| crystal | system | theory | remark | position of the slab's lowest empty electronic level after the step and loss of any gaseous product (vacuum level set to zero) [eV] |
|---|---|---|---|---|
| Ge(100)-(2×1), with one H on each dimer atom | etch step (*Ge)2(*GeH)GeH + NF2(g) → (*Ge)2(*GeH)Ge• + NHF2(g) (NF2• taking H), 1.28 nm² cell | r²SCAN+rVV10 | its k-points omit Γ, so the gap may be too wide | -4.18 |